Task: estimate the WC result for ReSi [P2₁3].
Answer: DOS near E_F (about ±0.2 eV) 0.647 states/eV per atom